Simulation summary

the reaction HCOOH* → COOH* + H* on Mo(110) precovered with 2.3 acac per nm², 1.75 nm² cell, acac: acetylacetonate by harmonic transition-state theory on r2SCAN+rVV10//rev-vdW-DF2 (remark: the same calculation in rev-vdW-DF2 missed its lab check on clean surfaces' barriers; the layer has a lower arrangement that the search missed; the saddle is mainly another motion than the bond's breaking) → 200 °C forward rate constant, log10(k/s⁻¹) 10.9, 300 °C forward rate constant, log10(k/s⁻¹) 11.3, 400 °C forward rate constant, log10(k/s⁻¹) 11.5, log10 of the backward rate constant in site⁻¹ s⁻¹ at 300 °C and unit coverages 3.3
the reaction Ru(acac)3* → Ru(CH3C(O)CHC(CH2)O)(acac)2* + H* on Ru(10-15) precovered with 5.9 Si per nm², 1.69 nm² cell, acac: acetylacetonate by harmonic transition-state theory on RPBE//rev-vdW-DF2 (remark: may be too fast, as any rise to the separated fragments isn't counted; the reactant is unbound in this method, so this means little) → 200 °C forward rate constant, log10(k/s⁻¹) 12.8, 300 °C forward rate constant, log10(k/s⁻¹) 13.0, 400 °C forward rate constant, log10(k/s⁻¹) 13.1